{"compound": "CeTh3Fe4Si4(001) surface", "space_group": "P4mm", "method": "RPBE", "remark": "on the Th side of (001), next to Fe, Si and Th", "RPBE dissociative adsorption energy of N2 (adjacent fragments) [eV]": -1.06}